Calculated properties

- Si(100)-(2×1) slab with one NH2 at the same end of every dimer in a row and one H at the opposite end, Si atom (bonded to 3 Cl and Si, and to N of the surface) of intact adsorbed Si2Cl6, θ = 0.85 nm⁻²: r²SCAN+rVV10 shortest bond length Si-Cl 2.12 Å, longest bond length Si-Cl 2.13 Å, bond length Si-Si 2.36 Å, bond length Si-N (to the surface) 1.95 Å, height above the adsorbate-free surface's top heavy atom 1.5 Å
- β-Si3N4(0001) with 6.0 NH2 and 6.0 NH per nm², Si atom (in Cl5H5HfN3Si2; bonded to 3 Cl and Si) of the adsorbed product of the step Hf-N-H* + Si2Cl6 → Hf-N-Si(SiCl3)Cl2* + HCl (earlier: HfCl4 binds at N-H and loses Cl as HCl, then NH3 replaces the grafted group's Cl with NH2, releasing HCl (three times); SiCl3 = trichlorosilyl), coverage 0.67 per nm²: r²SCAN+rVV10 (remark: the product may have lower forms) shortest bond length Si-Cl 2.04 Å, longest bond length Si-Cl 2.15 Å, bond length Si-Si 2.37 Å, height above the adsorbate-free surface's top heavy atom 3.3 Å
- bare In0.5Ga0.5As(110), Si atom (in Cl5Si2; bonded to 2 Cl and Si, and to As of the surface) of reacted Si2Cl6 (split into Cl5Si2 (on As) and Cl (on Ga)), coverage 0.69 per nm²: r²SCAN+rVV10 (remark: the alloy is an ordered stand-in; other products may be lower) shortest bond length Si-Cl 2.04 Å, longest bond length Si-Cl 2.08 Å, bond length Si-Si 2.37 Å, bond length Si-As (to the surface) 2.30 Å, height above the adsorbate-free surface's top heavy atom 1.6 Å